First-principles data

- HCOOH* dissociation to CHOH* and O* on the Ru(0001) surface at a Cp precoverage of 1.3 nm⁻², surface cell area 1.59 nm²: rev-vdW-DF2 (remark: this method missed its lab check on clean surfaces' barriers) energy barrier for the surface reaction from the adsorbed initial state 0.79 eV
- the reaction CH3CH2OH* → CH2CH2OH* + H* on Ir(111) precovered with 7.8 CO per nm², 1.03 nm² cell: r2SCAN+rVV10//rev-vdW-DF2 (remark: the same calculation in rev-vdW-DF2 missed its lab check on clean surfaces' barriers; the layer rearranges into a higher form than its reference, and a lower one may exist; the barrier may be too high, as the path starts above the reactants' lowest state) energy barrier for the surface reaction from the adsorbed initial state 1.10 eV, reverse barrier height, E_b,rev, from products at infinite separation on the surface 0.88 eV